Computed values

Crystal, Space group, Theory, Remark, Energy of mixing from ScZrIn and ScTiIn in the P63/mmc structure [meV/atom]
trigonal ordered ScZr0.5Ti0.5In, "P-3m1, no. 164", HISS, doubtful: the reference from which the result counts may be unsound, -34.67